{"formula": "ScBiSe2Te", "sg": "R3m", "xc": "B3LYP", "theoretical direct band gap [eV]": 1.448}
{"formula": "Pb2ZnI6", "sg": "P3m1", "xc": "LDA", "harmonic mean of the directional hole effective masses [m0]": 0.496}
{"formula": "Co3Ni2Pd", "sg": "P-3m1", "xc": "rev-vdW-DF2", "E_form [eV per atom]": 0.1}
{"formula": "HfVNbN3", "sg": "Imm2", "case": "P = 16 GPa", "xc": "GGA-PBEsol", "mean atomic volume [Å³ per atom]": 10}